First-principles data

| Crystal | System | Theory | Ru 3d5/2 core-level binding energy (CLBE, Fermi-level reference, aligned to one measured peak) [eV] | Binding energy offset of the ruthenium 3d5/2 photoemission peak from the substrate's own peak [eV] | Initial-state contribution to the Ru 3d5/2 core-level shift relative to the substrate peak [eV] | Final-state term of ΔEB(Ru 3d5/2) relative to the substrate peak [eV] |
|---|---|---|---|---|---|---|
| Ru(0001)-(2×2) with 0.25 ML of O in hcp sites | surface Ru atom (bonded to 9 Ru, and to N of the adsorbate; 1.2 Å below the adsorbate-free surface's top heavy atom) beside intact adsorbed NH, θ = 0.99 nm⁻² | r2SCAN ΔSCF on r2SCAN+rVV10 geometries | 279.73 | -0.26 | -0.17 | -0.09 |